Calculated properties

At the r2SCAN on r2SCAN+rVV10 geometries level, a surface Ru atom (bonded to H and 9 Ru, and to C of the adsorbate; 0.1 Å above the adsorbate-free surface's top heavy atom; one of 2 alike) beside reacted SiH3(NEt2) (split into C4H10NSi (on Ru) and 3 × H (on Ru)) on bare Ru(0001) (coverage 0.99 per nm²) (remark: other products may be lower) shows a Bader charge of Ru (ground state) of 0.18 e and a Bader charge of Ru (with the core hole, counting its charge) of -0.14 e.
According to r2SCAN on r2SCAN+rVV10 geometries, a surface Ru atom (bonded to H, 6 Al and 4 Ru, and to C of the adsorbate; 0.1 Å above the adsorbate-free surface's top heavy atom; one of 3 alike) beside reacted (benzene)(1,3-cyclohexadiene)ruthenium (split into C12H13Ru (on Al and Ru) and H (on Ru)) on pristine RuAl(110) (areal coverage of 1.00 per square nanometer) (remark: other products may be lower) has a Bader charge of Ru (ground state) of -1.26 e, a Bader charge of Ru (with the core hole, counting its charge) of -1.23 e and a range of the initial-state Ru 3d5/2 shifts over the like atoms (highest less lowest) of 0.17 eV.
At the r²SCAN level, Ru replacing Ti at the peak of the γ-surface path for a 1/2[11̄0] displacement on (110) in TiN (titanium nitride) [Fm3̄m] shows a Bader charge of Ru (on the site nearest the fault plane) of 0.59 e, a distance from Ru to its nearest atom (on the site nearest the fault plane) of 2.066 Å, a Bader charge of Ru (far from the fault) of 0.99 e, a distance from Ru to its nearest atom (far from the fault) of 2.149 Å and a relaxation volume (far from the fault) of 0.7 Å³.